DFT results

r2SCAN predicts that Sr2MnCrO6 (P-1) has a largest atomic moment of 2.32 μB, a magnetisation of 0.00 T and a lead of parallel spins over the best other order of -75 meV per magnetic atom.

r2SCAN+rVV10 predicts that Lu2SnTe4 (No. 15) has a density of 6.98 g/cm³, an energy above competing phases of 32 meV/atom and a cohesive energy of 4.39 eV/atom.

r2SCAN+U predicts that Rb2CrBr4 (I4/mmm) has a density of 3.34 g/cm³ and an energy above competing phases of 19 meV/atom.

r2SCAN+U gives V(BF4)F (No. 15) a largest atomic moment of 2.22 μB, a magnetisation of 0.00 T and a lead of parallel spins over the best other order of -2.3 meV per magnetic atom.

r2SCANh gives Cd2HfSnO6 (No. 146) a net magnetic moment of 0.00 μB/atom.

r2SCAN predicts that SrCaAl (No. 62) has a volume of 35.0 Å³/atom.

r2SCAN predicts that SrAg2 (No. 191) has a shear modulus of 17 GPa and a Young's modulus of 45 GPa.

HSE06 predicts that cesium tetrafluoroaluminate (CsAlF4) (No. 88) has a calculated least direct gap of 9.33 eV.

r2SCAN with spin-orbit coupling in second variation gives MnReCl6 (No. 146) an orbital moment of the most magnetic atom in r2SCAN of -0.001 μB.

optB86b-vdW predicts that samarium oxybromide (SmOBr) (No. 129) (remark: 4f moments left out) has a net magnetic moment of 0.00 μB/atom.

PBE against the same mixture predicts that CaNb2N2 (No. 166) (compare: mixture) has an energy in PBE above the mixture of its competing phases of 67 meV per atom.

r2SCAN gives NaVWO6 (No. 147) a volume of 12.5 Å³/atom.

PBE predicts that Ni5CuP (No. 123) has a formation energy of -0.21 eV/atom.

r2SCAN+U gives FeTa2VO8 (No. 3) a net magnetic moment of 0.00 μB/atom.

r2SCAN+rVV10 predicts that GdCoC2 (No. 38) (remark: the magnetic order is undecided) has a net magnetic moment of 1.74 μB/atom.

PBE gives NiHfTa2O8 (No. 3) a volume of 11.8 Å³/atom.

r2SCAN+U+rVV10 predicts that AlCrF5 (No. 15) has a volume of 11.7 Å³/atom.

r2SCAN gives Sc2MgGe2 (No. 127) a formation energy of -0.77 eV/atom.

r2SCAN+U+rVV10 gives Sr2MnO3F (P4/nmm) a largest atomic moment of 3.15 μB, a magnetisation of 0.00 T and a lead of parallel spins over the best other order of -6.5 meV per magnetic atom.

r2SCAN gives TiNbN2 (R3m) a formation energy of -1.56 eV/atom.

r2SCAN gives LaLuAl2O6 (No. 31) a formation energy of -3.57 eV/atom.

r2SCAN predicts that bismuth scandate (BiScO3) (No. 148) has a density of 6.20 g/cm³, an energy above competing phases of 68 meV/atom and a cohesive energy of 5.47 eV/atom.

r2SCAN gives La3WO6(BO3) (No. 173) a density of 6.60 g/cm³, an energy above competing phases of -17 meV/atom and a cohesive energy of 7.00 eV/atom.

r2SCAN+rVV10 predicts that LaCrTeO6 (No. 163) has a net magnetic moment of 0.00 μB/atom.